Calculated properties

- InAl3O6 (C2/m): DFT (PBEsol) (remark: doubtful) reciprocal of the direction-averaged inverse hole effective mass 1.347 m₀
- Sn4SSe2Te (Pm): rev-vdW-DF2 reciprocal of the direction-averaged inverse hole effective mass 0.267 m₀
- cubic lead(II) zirconate (No. 221): r²SCAN+rVV10 (remark: doubtful) reciprocal of the direction-averaged inverse hole effective mass 1.557 m₀
- HfZr2TiO8 (No. 21), (001) in-plane biaxial strain of -3%, no out-of-plane cell relaxation: DFT-LDA (remark: doubtful) reciprocal of the direction-averaged inverse hole effective mass 2.282 m₀
- CdZnSi2S6 (R3): DFT (PBEsol) reciprocal of the direction-averaged inverse hole effective mass 0.638 m₀
- PbFCl-type BaFI, uniaxial [110] strain of -2.25%, laterally clamped: DFT (PBE) (remark: doubtful) reciprocal of the direction-averaged inverse hole effective mass 0.968 m₀
- Ga2Al3Sb5 (Cm), -3% biaxial strain in the (001) plane: GLLB-SC reciprocal of the direction-averaged inverse hole effective mass 0.152 m₀
- Mg6ZnS7 (No. 166), -1% uniaxial strain parallel to [0001]: DFT (PBEsol) reciprocal of the direction-averaged inverse hole effective mass 0.919 m₀, strain energy Es 0.771 meV atom⁻¹, σ_uniaxial (tensile > 0) -1.340 GPa
- BaSr2Ti3O9 (No. 164): DFT (PBE) reciprocal of the direction-averaged inverse hole effective mass 1.177 m₀
- WMo3Se8 (Pmm2), +2.4% shear strain between [100] and [010]: PBE+D3(BJ) reciprocal of the direction-averaged inverse hole effective mass 0.904 m₀, strain energy Es 0.803 meV atom⁻¹, shear component of the stress tensor 0.533 GPa
- MgSn2O3 (P3m1): DFT (PBE) (remark: doubtful: the gap is so narrow that the bands may be inverted) reciprocal of the direction-averaged inverse hole effective mass 1.813 m₀
- MoWS4, nanosheet, +4.5% in-plane uniaxial strain perpendicular to the shortest lattice vector: GFN1-xTB (tight binding) reciprocal of the direction-averaged inverse hole effective mass 1.012 m₀, strain energy Es 16.18 meV atom⁻¹, in-plane uniaxial stress (+ tensile, − compressive) 3.636 N/m
- Lu4PO4Cl (No. 12): DFT (PBE) (remark: doubtful) reciprocal of the direction-averaged inverse hole effective mass 0.336 m₀
- AgCuCl2 (No. 156): r2SCAN meta-GGA reciprocal of the direction-averaged inverse hole effective mass 1.180 m₀
- GeSi2 (No. 164), uniaxial [1-100] strain of +2.4%, laterally clamped: DFT (PBE) reciprocal of the direction-averaged inverse hole effective mass 0.162 m₀
- Na3LiS4 (P-3m1), +1.2% biaxial strain in the (0001) plane: DFT-LDA (remark: doubtful) reciprocal of the direction-averaged inverse hole effective mass 1.206 m₀